First-principles data

With r2SCAN+rVV10, we obtain for monoclinic P21/c HfO2 with 6.25% cation-site Ba doping and 3.12% of O sites vacant for charge compensation (epitaxial constraint: polar phase (001), biaxial strain -2%, orientation of lowest energy for this phase, 1 SQS, Hf30Ba2O62) (remark: the monoclinic phase is strongly distorted) an average Bader charge of Ba of 1.54 e, an average Bader charge of Hf of 2.71 e and an average Bader charge of O of -1.36 e.